| Crystal | Functional | Remark | Binding energy of the free neutral atom to the sheet (positive if bound) [eV] |
|---|---|---|---|
| single Mo atom adsorbed on a suspended 2H-MoS2 monolayer | rev-vdW-DF2 | the same atoms are lower as another defect; not checked against measurements | 1.73 |
| single Cl atom adsorbed on a suspended 2H-WS2 monolayer | HSE06 | not checked against measurements | 0.51 |